Computed values

Compound	Space group	System	Method	Remark	Result	experimental value
NbP	I41md	dilute Hf solute	r2SCAN	it replaces Nb; with a chemical potential of -2.11 eV for the replaced atom	solution energy referenced to the solute's elemental chemical potential -2.22 eV	-
CuAu-I ordered In0.5Ga0.5As	P-4m2	missing As atom (V(As))	r2SCAN+rVV10 with HSE06 band edges	-	(+/0) charge transition level above the VBM 0.70 eV; (+/0) charge transition level below the CBM 0.00 eV	-
MgRu2O6(101) surface	P42/mnm	outermost layer O, subsurface RuO	r2SCAN	-	change in distance of the outermost O atoms from the slab midplane on relaxation 0.92 Å	-
baddeleyite-type HfO2	-	pair made of a Si-for-Hf substitution and a La-for-Hf substitution (Si(Hf)–La(Hf))	HSE06	-	(0/-) charge transition level above the VBM 1.24 eV; (0/-) charge transition level below the CBM 4.45 eV	-
LiNO3·3H2O(112) surface	Cmcm	outermost layer O (out of NO3H), subsurface H, NO2H (out of NO3H) and H	r2SCAN+rVV10	-	surface formation energy 0.27 J/m²	-
AgV(SO4)2(10-11) surface	R-3	outermost layer half a plane of VO2, subsurface O	r2SCAN+U	-	site-projected magnetic moment of the outermost V atoms 1.50 Bohr magnetons	-
TlHCO2	Pnna	N-for-O substitution (N(O)), assuming phase equilibrium with the bulk decomposition products	r2SCAN with HSE06 band edges	-	formation energy (EF = Eg/2) 2.44 eV	-
LaSc0.5Lu0.5O3	Pnma	statistically disordered mixed crystal	r2SCAN	-	V/N 14.0 Å^3/atom	-
TiTe2	P63mc	-	r2SCAN+rVV10	-	E_f -0.82 eV atom⁻¹	TiTe2 (P-3m1): formation enthalpy = -50.9 kcal/mol
Nb4O5(100) surface	P42/nmc	outermost layer NbO2, subsurface Nb2O, from the bulk band edges	r2SCAN	-	ionisation energy 4.19 eV	-
Ba4Ti3O10	Fmm2	Ho on Ba's site, site 8c at 0 0.07 0, in the growth that favours it most	r2SCAN with HSE06 band edges	further charges may be stable	formation energy at the VBM for charge state +1 -2.61 eV	-
chernovite-(Y) (YAsO4)	-	O self-interstitial (O(i))	HSE06	further charges may be stable	(2+/+) charge transition level above the VBM 0.41 eV; (2+/+) charge transition level below the CBM 5.71 eV; (+/0) charge transition level above the VBM 1.34 eV; (+/0) charge transition level below the CBM 4.77 eV; (0/2-) charge transition level above the VBM 3.37 eV; (0/2-) charge transition level below the CBM 2.75 eV	-